compound; space group; case; theory; surface energy γ [J/m^2]
Cu₃Y₂CaSi₃ (106) surface; Amm2, orthorhombic; -; DFT-r2SCAN; 1.18
NiBaAs (101) surface; Cmce, orthorhombic; spin-unpolarized; DFT-r2SCAN; 0.80
NbLiTe₂ (0001) surface; P6₃/mmc, hexagonal; -; r2SCAN+rVV10; 0.53
Mo2N3; C2/m; (001) surface; DFT-r2SCAN; 2.41